Calculated properties

We ran EAM (force field) on Ni$_{7}$Al intermetallic (No. 139) (remark: without LO-TO splitting) and found that its maximum zone-center phonon frequency (no LO-TO splitting) is 362 1/cm.
When the zirconium platinum germanide ZrPtGe (No. 11) is calculated with DFT (PBEsol), the density ρ is 11.57 g/cm^3, the mean nearest-neighbor separation is 2.589 Å, the unit-cell parameter a is 4.238 Å, the b is 3.806 Å, the unit-cell edge length c is 6.534 Å and the β (conventional cell) is 102.3 °.
We ran DFT-LDA on the sodium copper vanadium selenide NaCu$_{2}$VSe$_{4}$ (No. 111) and found that its theoretical minimum direct band gap is 0.857 eV.
When the ruthenium hafnium germanide Ru$_{2}$HfGe$_{2}$ (No. 139) (on the lattice of Co2HfGe2) is calculated with DFT (PBEsol), the near-Fermi-level density of states (DOS, window half-width ≈ 0.2 eV) is 0.701 states/eV per atom.
We ran DFT (r2SCAN) on Hf$_{3}$NbC$_{2}$N$_{2}$ (No. 123) and found that its ΔH$_{f}$ is -1.43 eV per atom.
We ran MACE-MPA-0 (machine-learned potential) on TiNb$_{2}$Mo$_{3}$ intermetallic (No. 65) and found that its ΔH$_{f}$ is -0.10 eV per atom.
We ran HSE12s on CaMg$_{2}$Cd$_{2}$ intermetallic (No. 139) (on the lattice of CaMg2Zn2) and found that its theoretical E$_{gap}$ is 0.00 eV.
We ran DFT-LDA on the rubidium scandium telluride RbScTe$_{2}$ (No. 166) and found that its theoretical minimum direct band gap is 1.164 eV.